Computed values

| formula | system | theory | result |
|---|---|---|---|
| gaseous ReH4⁻ | quintet, anion of: rhenium tetrahydride | ωB97X-D3(BJ) | distance from the rhenium centre to a ligand hydrogen atom 1.774 Å; smallest hydrogen–rhenium–hydrogen angle 92 degrees; maximum H-Re-H angle 155 degrees |
| gaseous ReH4 | name: rhenium tetrahydride | ωB97X-D3(BJ) | distance from the rhenium centre to a ligand hydrogen atom 1.645 Å; smallest hydrogen–rhenium–hydrogen angle 109 degrees; maximum H-Re-H angle 110 degrees |
| gaseous ReH2⁻ | quintet, anion of: rhenium dihydride | ωB97X-D3(BJ) | distance from the rhenium centre to a ligand hydrogen atom 1.794 Å; θ(H–Re–H) 180 degrees |